Within rVV10, a (010) film of TiVS2 (about 12 Å thick (on the ordered crystal's own axes), with Zr for the outermost Ti) is found to have an electronic DOS in a window of about ±0.2 eV centered on the Fermi energy of 0.662 states/eV per atom. The (100) surface of TiAg [P4/nmm] (7.1 Å film) was studied in r2SCAN meta-GGA, where its electronic DOS in a window of about ±0.2 eV centered on the Fermi energy equals 0.807 states/eV per atom. Within revPBE, tetragonal PtHgPb4 intermetallic [#97] is found to have an electronic DOS in a window of about ±0.2 eV centered on the Fermi energy of 0.410 states/eV per atom. Within RPBE, CoNiRu [Imm2] is found to have an electronic DOS in a window of about ±0.2 eV centered on the Fermi energy of 1.249 states/eV per atom and an average band velocity magnitude at EF of 2.503 10⁵ m/s. Within DFT-LDA, a (100)-oriented surface of tetragonal Ca2Au2Pb intermetallic [#127] (7.9 Å thick) (remark: doubtful) is found to have an electronic DOS in a window of about ±0.2 eV centered on the Fermi energy of 0.596 states/eV per atom. Within revPBE, a (101)-oriented surface of tetragonal cobalt nickel silicide (CoNiSi4) [#123] (12.3 Å thick) is found to have an electronic DOS in a window of about ±0.2 eV centered on the Fermi energy of 0.261 states/eV per atom. A (001)-oriented surface of tetragonal WSi2 [#139] (15.6 Å thick) was studied in AM05, where its electronic DOS in a window of about ±0.2 eV centered on the Fermi energy equals 0.346 states/eV per atom. Within DFT (PBEsol), the (11-20) surface of CdCoTe2 [R3m] (6.4 Å film) (remark: not the ground state) is found to have an electronic DOS in a window of about ±0.2 eV centered on the Fermi energy of 1.011 states/eV per atom and a maximum site-projected spin moment of 1.970 μB. Within DFT (PBE), a (110)-oriented surface of rock-salt TiC [#225] (7.7 Å thick) is found to have an electronic DOS in a window of about ±0.2 eV centered on the Fermi energy of 0.431 states/eV per atom. Within r2SCAN+D3(BJ), orthorhombic TiOCl [#59] is found to have an electronic DOS in a window of about ±0.2 eV centered on the Fermi energy of 0.519 states/eV per atom. A (10-10)-oriented surface of hcp Ag [#194] (7.5 Å thick) was studied in SCC-DFTB (tight binding), where its electronic DOS in a window of about ±0.2 eV centered on the Fermi energy equals 0.332 states/eV per atom. Within DFT-LDA, TiS2 [P-3m1] is found to have an electronic DOS in a window of about ±0.2 eV centered on the Fermi energy of 0.210 states/eV per atom and an average band velocity magnitude at EF of 3.924 10⁵ m/s. A thin film exposing the (110) face of MgCd intermetallic (approx. thickness 8 Å, Ca instead of the outermost Cd) was studied in DFT (PBE), where its electronic DOS in a window of about ±0.2 eV centered on the Fermi energy equals 0.498 states/eV per atom. A (100)-oriented surface of tetragonal barium platinum silicide (BaPtSi3) [#107] (8.8 Å thick) was studied in DFT (PBEsol), where its electronic DOS in a window of about ±0.2 eV centered on the Fermi energy equals 0.422 states/eV per atom. The (010) surface of Co2Ge [Pnma] (3.8 Å film) was studied in DFT (PBEsol), where its electronic DOS in a window of about ±0.2 eV centered on the Fermi energy equals 0.950 states/eV per atom, its spin polarization ratio near the Fermi energy equals -53.51 % and its maximum site-projected spin moment equals 1.516 μB. A (11-20)-oriented surface of hexagonal InAu2Bi intermetallic [#187] (8.8 Å thick) was studied in DFT (PBEsol) (remark: doubtful), where its electronic DOS in a window of about ±0.2 eV centered on the Fermi energy equals 0.514 states/eV per atom. Within DFT-LDA, a (11-20)-oriented surface of trigonal tungsten molybdenum nitride (WMoN2) [#156] (4.4 Å thick) is found to have an electronic DOS in a window of about ±0.2 eV centered on the Fermi energy of 0.478 states/eV per atom. Within DFT-LDA, a thin film exposing the (100) face of copper antimonide (Cu2Sb) (approx. thickness 8 Å, Ag instead of the outermost Cu) is found to have an electronic DOS in a window of about ±0.2 eV centered on the Fermi energy of 0.402 states/eV per atom. A (010)-oriented surface of orthorhombic RhCo2 intermetallic [#71] (5.4 Å thick) was studied in DFT (PBE), where its electronic DOS in a window of about ±0.2 eV centered on the Fermi energy equals 1.774 states/eV per atom, its spin polarization ratio near the Fermi energy equals -67.12 % and its maximum site-projected spin moment equals 1.942 μB. A (100)-oriented surface of monoclinic zirconium titanium niobium nitride (Zr2Ti2NbN5) [#12] (18.2 Å thick) was studied in PW91, where its electronic DOS in a window of about ±0.2 eV centered on the Fermi energy equals 0.411 states/eV per atom. A (110)-oriented surface of gamma''-FeN (16.2 Å thick) was studied in DFT (PBEsol) (remark: doubtful), where its electronic DOS in a window of about ±0.2 eV centered on the Fermi energy equals 0.606 states/eV per atom. Within BLYP, hexagonal Ni2SeS [#187] is found to have an electronic DOS in a window of about ±0.2 eV centered on the Fermi energy of 0.656 states/eV per atom and an average band velocity magnitude at EF of 3.593 10⁵ m/s. Within DFT (PBEsol), the (0001) surface of hcp Co [P63/mmc] (15.9 Å film) is found to have an electronic DOS in a window of about ±0.2 eV centered on the Fermi energy of 0.832 states/eV per atom, a spin polarization ratio near the Fermi energy of -63.67 % and a maximum site-projected spin moment of 1.799 μB. A (110)-oriented surface of cubic Li3Au intermetallic [#225] (6.6 Å thick) was studied in DFT (PBE), where its electronic DOS in a window of about ±0.2 eV centered on the Fermi energy equals 0.377 states/eV per atom.